First-principles data

CaLa2Pd2 (space group R-3)
functional: DFT (r2SCAN)
average volume per atom: 28 A^3/atom

KSnP (space group R3m)
functional: HSE06+D3
formation energy: -0.4 eV per atom

PbCdTeO6 (space group P-31c)
functional: r²SCAN+rVV10
formation energy: -1.2 eV per atom

Ba4CaLaFe6O16 (space group P4/mmm), interstitial O
functional: r²SCAN+U
binding energy of an extra oxygen atom to the host lattice: -0.12 eV
relaxation volume of one O interstitial: -1.0 Å³
change in total magnetization of the cell upon insertion of one O atom: -1.21 μB

TaWCN (space group Pmm2)
functional: DFT (r2SCAN)
density: 15.29 g/cm³
cohesive energy E_c: 7.79 eV per atom
DOS(E_F): 0.07 per eV per atom

AgInGeS4(010) surface (space group Pnma)
functional: DFT (r2SCAN)
ionization energy: 6.2 eV

Cu3Mg5CoO9 (space group P-1), (40-1) surface
functional: the study of adsorption in HSE06+D4 (starting from r²SCAN's structures)
E_ads of OH (HSE06+D4): 1.09 eV

Ce3Pd2O8 (space group I4/mmm)
functional: hybrid DFT (HSE06)
calculated minimum direct band gap: 2.00 eV